First-principles data

Q: What does PBEsol on r²SCAN+rVV10 geometries give for an unsupported 6-cation-layer slab model of the brookite TiO2 (111) surface (clean slab, indexed to a 9.2 × 5.4 × 5.1 Å bulk cell) (remark: not checked against measurements; these methods wrongly put other TiO2 phases below rutile)?
A: The energy relative to bulk rutile (P42/mnm) is 129.3 meV per cation and the excess energy of the underlying bulk polymorph over bulk rutile (P42/mnm) is -41.9 meV per cation.